First-principles data

According to transition-state theory on r²SCAN+rVV10, a full inhibitor layer of octylphosphonic acid (bound by OctPO3H2 → OctPO3H2*) on amorphous Al2O3 with 7.2 OH per nm² (1.11 nm² cell, 4.5 molecules per nm²) (remark: this method missed its lab check on layers' densities and losses; one patch of a glass that a learned potential made; some protons have moved; the slab has a lower form) has a log10 of the rate constant of molecular desorption in s⁻¹ (150 °C) of -1.0, a log10 of the rate constant of molecular desorption in s⁻¹ (250 °C) of 3.5, a log10 of the rate constant of molecular desorption in s⁻¹ (350 °C) of 6.6 and a log10 of the rate constant of molecular desorption in s⁻¹ (450 °C) of 8.8.